DFT results

Formula; Symmetry; System; Method; Remark; Result
(0001) face of beta-Si₃N₄ carrying 6.0 NH₂ sites and 6.0 NH sites per nm²; -; band of the antisymmetric Si-N stretch of N bonded to Hf and two Si (one mode per cell) at the reacting site after the step N-H* + HfCl4 → N-HfCl3* + HCl, cell covering 1.5 square nanometres; PBEsol; "such values missed their lab check in r2SCAN+rVV10; the product may have lower forms"; vibrational frequency in the harmonic approximation 1031 cm^-1
(101) surface of α-cristobalite SiO₂ with 4.9 Q³ silanols/nm²; -; "band of the Si-O stretch of OH bonded to Si (mixed with the motion of the slab's own bonds; the lower in wavenumber of 2 such; 2 modes per cell) at the reacting site after the step O-H* + SiMe3(NC4H8) → O-SiMe2(NC4H8)* + CH4, cell covering 1.6 square nanometres"; PBEsol; "such values missed their lab check in r2SCAN+rVV10; the product may have lower forms"; intensity-weighted harmonic frequency ΣI_iω_i/ΣI_i 896 cm^-1
clean Si(001)-2×1; -; "band of the wag of SiH2 bonded to C and Ge (mixed with the rock of CH3 bonded to Si; Si-C stretch of CH3 bonded to Si; one mode per cell) at the reacting site after the step SiH3CH3(g) → SiH2CH3* + H* (at neighbouring atoms of two dimers in one row (bare Si and bare Ge)), 2.4 nm² cell"; PBEsol; the product may have lower forms; vibrational frequency in the harmonic approximation 636 cm^-1
polar orthorhombic HfO₂; Pca2₁, No. 29; Si-vacancy pair (Si_Hf–V_Hf), charge -4, C1 symmetry, local vibrational mode: the 2nd highest of 3, mainly a stretch of O-Si; HSE06 at r2SCAN's lattice; its lab check passed, but had no case like this; vibrational frequency in the harmonic approximation 879 cm^-1
clean (110) surface of molybdenum; -; "band of the rock of CH3 bonded to Si (mixed with the rock of CH3 bonded to Mo and Si; the higher in wavenumber of 2 such; one mode per cell) at the reacting site before the step F* + SiMe3* → SiMe3F (earlier: SiMe3F dissociates at its bond to F), cell covering 1.1 square nanometres"; rev-vdW-DF2; such values missed their lab check in r2SCAN+rVV10; vibrational frequency in the harmonic approximation 800 cm^-1
Ge(111), with one H on each top Ge atom; -; band of the antisymmetric N-C stretch of CH3 bonded to N (3 modes per cell) at the reacting site after the step Ge-H* + Hf(NMe2)4 → Ge-Hf(NMe2)3* + HNMe2, 1.2 nm² cell; r2SCAN+rVV10; the product may have lower forms; intensity-weighted harmonic frequency ΣI_iω_i/ΣI_i 1173 cm^-1